At the PBEsol+D3(BJ) level, Zn2SiO4 (Cmmm) (remark: doubtful: it includes the strain energy of another functional's geometry) shows a formation energy per atom of -1.92 eV atom⁻¹. Experiment gives Zn2SiO4 (R-3) a formation enthalpy of -1636.7 kJ/mol (298 K). At the HSE06 hybrid DFT level, RhCu5 (P4/mmm) shows a formation energy per atom of 0.04 eV atom⁻¹. According to DFT (PBEsol), Hf$_{3}$C$_{2}$F (P-3m1, trigonal) has a formation energy per atom of -1.27 eV atom⁻¹. According to PBEsol+D3(BJ), In$_{3}$AlN$_{3}$As (Cm, monoclinic) (remark: doubtful: it includes the strain energy of another functional's geometry) has a formation energy per atom of -0.24 eV atom⁻¹. At the r2SCAN meta-GGA level, ordered CdSn$_{0.5}$Ge$_{0.5}$N$_{2}$ (I-4, tetragonal) shows a formation energy per atom of 0.02 eV atom⁻¹. At the PET-OMat-S (machine-learned potential) level, ZrIrCoAl (F-43m) shows a formation energy per atom of -0.74 eV atom⁻¹. According to HSE06 hybrid DFT, CuIn (C2/m, monoclinic) (remark: doubtful: it includes the strain energy of another functional's geometry) has a formation energy per atom of 0.01 eV atom⁻¹. According to N12, Zr$_{2}$GaC (R3m, rhombohedral) has a formation energy per atom of -0.78 eV atom⁻¹. According to HSE06 hybrid DFT, VCuAs (P4/nmm, tetragonal) has a formation energy per atom of -0.37 eV atom⁻¹. At the r²SCAN+SOC level, CaLuSe$_{2}$ (R-3m, rhombohedral) shows a formation energy per atom of -2.04 eV atom⁻¹. At the DFT (PBEsol) level, PdCuGa$_{2}$ (P4/mmm, tetragonal) shows a formation energy per atom of -0.32 eV atom⁻¹. According to DFT (PBEsol), RbGaH$_{4}$ (F-43m, cubic) has a formation energy per atom of -0.20 eV atom⁻¹. According to N12, MnHg$_{3}$Se$_{4}$ (P-42m, tetragonal) (remark: doubtful: it includes the strain energy of another functional's geometry) has a formation energy per atom of -0.15 eV atom⁻¹. At the DFT (PBEsol) level, VWP$_{2}$ (Pmc2$_{1}$, orthorhombic) shows a formation energy per atom of -0.72 eV atom⁻¹. At the HSE06 hybrid DFT level, Na$_{2}$YLiI$_{5}$Br (P1, triclinic) shows a formation energy per atom of -1.62 eV atom⁻¹. According to r2SCAN meta-GGA, MnZn$_{3}$O$_{4}$ (P-43m, cubic) has a formation energy per atom of -1.68 eV atom⁻¹. According to GAM, ScRu3B2 (P6/mmm) has a formation energy per atom of -0.36 eV atom⁻¹. According to PET-OMat-S (machine-learned potential), HfZr$_{2}$Au$_{3}$Ag$_{3}$Zn$_{3}$ (Imm2, orthorhombic) has a formation energy per atom of -0.31 eV atom⁻¹. According to PET-MAD-S 1.6 (machine-learned potential), TaWV$_{2}$Ge$_{2}$ (P4mm, tetragonal) has a formation energy per atom of -0.22 eV atom⁻¹. According to HSE06 hybrid DFT, ordered Sn$_{0.25}$Ge$_{0.75}$S$_{2}$ (P1, triclinic) has a formation energy per atom of -0.29 eV atom⁻¹. At the HSE06 hybrid DFT level, Hf$_{2}$GaAs$_{3}$ (P-4m2, tetragonal) (remark: doubtful: it includes the strain energy of another functional's geometry) shows a formation energy per atom of -0.82 eV atom⁻¹. According to RPA@r²SCAN, BeAl$_{2}$SiN$_{4}$ (I-42m, tetragonal) has a formation energy per atom of -1.43 eV atom⁻¹. At the r²SCAN+D3(BJ) level, HfGeO$_{4}$ (I4$_{1}$/amd, tetragonal) shows a formation energy per atom of -2.84 eV atom⁻¹. At the r2SCAN meta-GGA level, LuSc$_{3}$B$_{8}$ (P6/mmm, hexagonal) shows a formation energy per atom of -0.88 eV atom⁻¹. At the DFT (PBEsol) level, ReAlPb (P4/nmm, tetragonal) shows a formation energy per atom of 0.25 eV atom⁻¹. At the DFT (PBEsol) level, NiCu2Sn4 (C2/m) shows a formation energy per atom of -0.12 eV atom⁻¹. According to DFT (PBEsol), ZnIn$_{4}$As$_{4}$Se (R3m, rhombohedral) has a formation energy per atom of -0.26 eV atom⁻¹. At the MACE-MPA-0 (machine-learned potential) level, TiZrSnC (P6$_{3}$mc, hexagonal) shows a formation energy per atom of -0.76 eV atom⁻¹. According to MACE-MPA-0 (machine-learned potential), Ti$_{4}$GaC$_{2}$S (P-6m2, hexagonal) has a formation energy per atom of -1.03 eV atom⁻¹. At the r²SCAN+D3(BJ)-ATM level, ordered Mg$_{0.4}$Zn$_{0.6}$O (I4/mmm, tetragonal) shows a formation energy per atom of -2.15 eV atom⁻¹. According to DFT (PBEsol), YGeS (P4/nmm, tetragonal) has a formation energy per atom of -1.44 eV atom⁻¹. At the HSE06 hybrid DFT level, Ba$_{2}$Zn$_{4}$Bi$_{3}$P (C222, orthorhombic) shows a formation energy per atom of -0.43 eV atom⁻¹.